Q: What does r2SCAN with a full core hole give for an O atom (neighbours Ga at 1.82 Å (which has 4 O), Zn at 1.99 Å (5 O), In at 2.05 Å (6 O)) in low-density amorphous InGaZnO<sub>4</sub> (5.24 g/cm³) (defect-free, melt-quenched sample 5, broadened by 1 eV, energy scale aligned to the experimental peak of ZnO) (remark: such values missed their lab check; a learned potential made the glass)?
A: The X-ray absorption onset E<sub>onset</sub> at the O K edge (0.25 Mb criterion) is 531.98 eV, the centroid energy of the O K-edge absorption spectrum between 528 and 548 eV is 538.95 eV, the oxygen K-edge absorption peak energy (1st of 4 peaks) is 533.7 eV, the energy position of oxygen K-edge XANES peak 2 of 4 is 539.0 eV, the O K-edge XANES peak position (peak 3 of 4) is 542.7 eV and the E<sub>peak</sub> (O K-edge XAS, peak 4 of 4) is 545.5 eV.

Task: estimate the LAK with a full core hole on r2SCAN geometries result for an O atom (neighbours Zn at 1.97 Å (which has 4 O), Zn at 1.98 Å (4 O), In at 2.06 Å (4 O), In at 2.35 Å (6 O)) in amorphous In-Zn oxide (In:Zn = 2:1) (defect-free, quenched sample 5, 1 eV broadening, energy scale calibrated to ZnO's measured peak) (remark: such values missed their lab check; a learned potential made the glass).
Answer: X-ray absorption onset E<sub>onset</sub> at the O K edge (0.25 Mb criterion) 531.16 eV, centroid energy of the O K-edge absorption spectrum between 528 and 548 eV 538.56 eV, oxygen K-edge absorption peak energy (1st of 2 peaks) 535.3 eV and energy position of oxygen K-edge XANES peak 2 of 2 539.0 eV